Simulation summary

SiSe2 (silicon(IV) selenide) (space group I-43m, No. 217); r²SCAN; net magnetic moment: 0.00 μB per atom